Computed values

Task: estimate the HSE result for MgY3N (Pm-3m).
Answer: electronic density of states near the Fermi level (within about 0.2 eV) 0.908 states/eV per atom, Hill shear modulus 48.52 GPa, Young's modulus E in the Hill approximation 120.2 GPa, elastic stiffness c11 120.9 GPa, elastic stiffness c12 54.24 GPa and elastic stiffness c44 62.40 GPa